With BEEF-vdW, we obtain for a vanadium-for-niobium substitution (site 1 of 2) in monoclinic Nb6C5 (1 in every 18 substituted) (remark: doubtful: it includes the strain energy of another functional's geometry) a substitutional energy of 0.5 eV.
With rev-vdW-DF2, we obtain for a tellurium-for-selenium substitution (next to 2 Ir and 1 Ni) in IrNiSe4 (C2/m, no. 12) (1 in every 24 substituted) (remark: doubtful: it includes the strain energy of another functional's geometry) a substitutional energy of 0.4 eV.
With DFT-HSE06, we obtain for an aluminum-for-tantalum substitution in M-type gadolinium orthotantalate (C2/c, no. 15) (1 in every 4 substituted) (remark: doubtful: it includes the strain energy of another functional's geometry) a substitutional energy of 6.2 eV.
With DFT-r2SCAN, we obtain for a copper-for-zinc substitution (site 5 of 6) in Zn6STe5 (Pm, no. 6) (1 in every 12 substituted) a substitutional energy of 1.2 eV.